{"formula": "tetragonal Hg1 Pt1 Sb1", "sg": "#129", "case": "at 1.5 GPa", "xc": "DFT-PBE", "cell parameter a [Å]": 4.017, "unit cell dimension c [Å]": 7.813, "D_calc [g/cc]": 13.63, "average nearest-neighbour interatomic distance [Å]": 2.724, "Sb-site bond distance averaged over the first neighbor shell [Å]": 2.666}
{"formula": "hexagonal Al9 Gd1 Ni1", "sg": "#194", "xc": "PBE+U", "cell parameter a [Å]": 7.531, "unit cell dimension c [Å]": 7.881}